DFT results

We ran RPBE on Si substituting for Mo at the Σ5 (310)[001] symmetric tilt grain boundary in bcc Mo (one Si atom per 0.31 nm² of boundary, pulled along its normal at 0 K with the lateral lattice held, 52-site bicrystal 5.2 Å across at its narrowest with boundaries 13 Å apart, strain counted from the clean bicrystal's length, tension positive) and found that its normal stress under 0% tensile strain is 3.0 GPa, its normal stress under 3% tensile strain is 11.9 GPa, its normal stress under 6% tensile strain is 19.2 GPa, its normal stress under 9% tensile strain is 24.6 GPa and its normal stress under 10.5% tensile strain is 25.5 GPa.
We ran PBEsol on interstitial C at the Σ9 (114)[1-10] symmetric tilt grain boundary in bcc W (one C atom per 0.21 nm² of boundary, pulled along its normal at 0 K with the lateral lattice held, 34-site bicrystal 4.5 Å across at its narrowest with boundaries 13 Å apart, strain counted from the clean bicrystal's length, tension positive) and found that its normal stress under 16.5% tensile strain is 42.8 GPa.
We ran PBEsol on Ge substituting for Cu at the Σ5 (210)[001] symmetric tilt grain boundary in fcc Cu (one Ge atom per 0.14 nm² of boundary, pulled along its normal at 0 K with the lateral lattice held, 30-site bicrystal 3.6 Å across at its narrowest with boundaries 12 Å apart, strain counted from the clean bicrystal's length, tension positive) (remark: not fully relaxed) and found that its normal stress under 18% tensile strain is 11.1 GPa.